DFT results

Tl/GaN(0001) interface by r2SCAN with HSE06 band edges (remark: this method failed its lab check) => n-type Schottky barrier 0.57 eV, p-type Schottky barrier 2.59 eV